{"formula": "rhombohedral C4NSc8 (10-11) surface", "sg": "R-3m", "case": "terminated by half a layer of Sc, with C2N, 4 Sc and 2 C beneath and, on the other side, terminated by half a layer of Sc, with 2 C, 4 Sc and C2N beneath", "xc": "r2SCAN", "average surface energy [J m-2]": 1.98, "mean direction-averaged surface stress (tensile positive) [N/m]": 0.5}
{"formula": "CaHf4S8", "sg": "R-3m", "case": "(10-11) surface, ending in 2 S over CaHf2 and, on the other side, ending in 2 S over 2 Hf", "xc": "r2SCAN", "average surface energy [J m-2]": 0.74, "mean direction-averaged surface stress (tensile positive) [N/m]": 1.2}
{"formula": "orthorhombic O17Sr5Ta5 (110) surface", "sg": "Pnnm", "case": "terminated by O (out of SrO), with O, O, O, Ta2O2 and 2 Sr beneath and, on the other side, O-terminated, with O, SrO, O, Sr, O, TaO, TaO2, Sr (out of SrO) and Sr beneath", "xc": "r2SCAN", "average surface energy [J m-2]": 1.46, "mean direction-averaged surface stress (tensile positive) [N/m]": 2.0}
{"formula": "monoclinic Cd3SSe2 (001) surface", "sg": "Cc", "case": "terminated by 2 Cd, with Se2S beneath and, on the other side, Cd-terminated, with Se2S beneath", "xc": "r²SCAN+rVV10", "average surface energy [J m-2]": 0.79, "mean direction-averaged surface stress (tensile positive) [N/m]": 0.5}
{"formula": "CaPt2Al2", "sg": "I4/mmm", "case": "(101) surface, ending in Al over Pt and, on the other side, ending in Ca over Al", "xc": "r2SCAN", "average surface energy [J m-2]": 1.35, "mean direction-averaged surface stress (tensile positive) [N/m]": 0.8}
{"formula": "orthorhombic Al3Hf2Ir2NiSc (102) surface", "sg": "Amm2", "case": "NiAl-terminated, with Sc beneath and, on the other side, terminated by 2 Ir, with 2 Hf beneath", "xc": "r2SCAN", "average surface energy [J m-2]": 1.82, "mean direction-averaged surface stress (tensile positive) [N/m]": 1.5}
{"formula": "tetragonal Cu2SmSn2 (001) surface", "sg": "P4/nmm", "case": "Sm-terminated, with Sn beneath and, on the other side, Cu-terminated, with 2 Sn beneath", "xc": "r2SCAN", "average surface energy [J m-2]": 1.01, "mean direction-averaged surface stress (tensile positive) [N/m]": -0.1}
{"formula": "orthorhombic CaGaRh2Y (011) surface", "sg": "Imm2", "case": "Rh-terminated, with Ca beneath and, on the other side, Ga-terminated, with Rh beneath", "xc": "r2SCAN", "average surface energy [J m-2]": 1.29, "mean direction-averaged surface stress (tensile positive) [N/m]": 0.8}
{"formula": "AgCuHgSnS4", "sg": "I-4", "case": "(103) surface, ending in half a plane of Ag over S", "xc": "r2SCAN", "average surface energy [J m-2]": 0.46, "mean direction-averaged surface stress (tensile positive) [N/m]": 0.3}
{"formula": "thiospinel Co2NiS4 (100) surface", "case": "Ni-terminated, with 2 S beneath and, on the other side, terminated by 2 S, with 2 Co beneath", "xc": "r2SCAN", "average surface energy [J m-2]": 0.87, "mean direction-averaged surface stress (tensile positive) [N/m]": -1.0}
{"formula": "monoclinic Hf2S3 (001) surface", "sg": "Cc", "case": "terminated by 3 S, with 3 Hf, 3 S and Hf beneath and, on the other side, Hf-terminated, with 3 S beneath", "xc": "r2SCAN", "average surface energy [J m-2]": 0.85, "mean direction-averaged surface stress (tensile positive) [N/m]": -1.2}
{"formula": "hexagonal Ga4LiY (10-10) surface", "sg": "P-6m2", "case": "terminated by Li (out of LiY), with 2 Ga beneath and, on the other side, terminated by Y (out of LiY), with 2 Ga beneath", "xc": "r2SCAN", "average surface energy [J m-2]": 1.22, "mean direction-averaged surface stress (tensile positive) [N/m]": 0.9}
{"formula": "tetragonal MnNiP2Sr (101) surface", "sg": "I-4m2", "case": "P-terminated, with Ni beneath and, on the other side, P-terminated, with Mn beneath", "xc": "r2SCAN", "average surface energy [J m-2]": 1.01, "mean direction-averaged surface stress (tensile positive) [N/m]": 0.2}
{"formula": "LaNiRuB2", "sg": "I-4m2", "case": "(101) surface, ending in half a plane of La over Ni and, on the other side, ending in half a plane of La over Ru", "xc": "r2SCAN", "average surface energy [J m-2]": 2.13, "mean direction-averaged surface stress (tensile positive) [N/m]": 1.2}
{"formula": "tetragonal AuRuSc2 (001) surface", "sg": "P4/mmm", "case": "Au-terminated, with Sc beneath and, on the other side, Sc-terminated, with Ru beneath", "xc": "r2SCAN", "average surface energy [J m-2]": 1.37, "mean direction-averaged surface stress (tensile positive) [N/m]": 1.7}
{"formula": "rhombohedral CuIr2Sc4 (01-12) surface", "sg": "R-3m", "case": "Cu-terminated, with 2 Sc beneath and, on the other side, terminated by 2 Sc, with 2 Ir beneath", "xc": "r2SCAN", "average surface energy [J m-2]": 1.38, "mean direction-averaged surface stress (tensile positive) [N/m]": 2.8}
{"formula": "orthorhombic O11Zr6 (011) surface", "sg": "Pmm2", "case": "O-terminated, with 2 Zr beneath and, on the other side, O-terminated, with O, 2 Zr, O, O, O, O, 2 Zr, O, O, O and O beneath", "xc": "r2SCAN", "average surface energy [J m-2]": 1.37, "mean direction-averaged surface stress (tensile positive) [N/m]": 3.4}
{"formula": "trigonal CuO2Se2Sr2Zn (10-10) surface", "sg": "P3m1", "case": "terminated by CuO (out of CuZnO2), with SrSe beneath and, on the other side, terminated by ZnO (out of CuZnO2), with SrSe beneath", "xc": "r2SCAN", "average surface energy [J m-2]": 0.54, "mean direction-averaged surface stress (tensile positive) [N/m]": 0.0}
{"formula": "hexagonal InMgY (10-10) surface", "sg": "P-62m", "case": "In-terminated, with Y beneath and, on the other side, Mg-terminated, with InMgY beneath", "xc": "r2SCAN", "average surface energy [J m-2]": 1.20, "mean direction-averaged surface stress (tensile positive) [N/m]": 0.7}
{"formula": "cubic GePtSr (111) surface", "sg": "P2_13", "case": "Pt-terminated, with 3 Ge beneath and, on the other side, Sr-terminated, with Ge beneath", "xc": "r2SCAN", "average surface energy [J m-2]": 1.11, "mean direction-averaged surface stress (tensile positive) [N/m]": 0.3}
{"formula": "cubic GeIrV (311) surface", "sg": "F-43m", "case": "terminated by half a layer of Ir, with Ge beneath and, on the other side, terminated by half a layer of Ir, with V beneath", "xc": "r2SCAN", "average surface energy [J m-2]": 2.63, "mean direction-averaged surface stress (tensile positive) [N/m]": 1.7}
{"formula": "monoclinic As3GeInZn (001) surface", "sg": "Cm", "case": "As-terminated, with In beneath and, on the other side, Zn-terminated, with As beneath", "xc": "r²SCAN+rVV10", "average surface energy [J m-2]": 0.99, "mean direction-averaged surface stress (tensile positive) [N/m]": -0.5}
{"formula": "cubic N4TaTi3 (210) surface", "sg": "Pm-3m", "case": "terminated by half a layer of Ti2N2, with TiTaN2 beneath", "xc": "r2SCAN", "average surface energy [J m-2]": 2.32, "mean direction-averaged surface stress (tensile positive) [N/m]": 2.5}
{"formula": "orthorhombic B4Cr (100) surface", "sg": "Pnnm", "case": "B-terminated, with B and B beneath and, on the other side, Cr-terminated, with B beneath", "xc": "r2SCAN", "average surface energy [J m-2]": 3.94, "mean direction-averaged surface stress (tensile positive) [N/m]": 0.1}